Computed values

AlGe2Sr2 (C2/m) was studied in r2SCAN meta-GGA, where its real part of the dielectric function at 633 nm equals 9.6 and its imaginary permittivity ε″ at 633 nm equals 12.